| Crystal | System | Theory | Nuclear quadrupole coupling constant (NQCC) of gallium-69 [MHz] | N↑ − N↓ in the atom's Voronoi cell [electrons] |
|---|---|---|---|---|
| gallium nitride | gallium vacancy defect adjacent to aluminum on the gallium site (Vac_Ga–Al_Ga), charge -2, spin 1/2, about C1 symmetry, nucleus: Ga with 4 N at 1.92 to 1.97 Å, 1.92 Å from the atom with the most spin | DD-PBE0 on HSE06 geometries | 14.1 | -0.004 |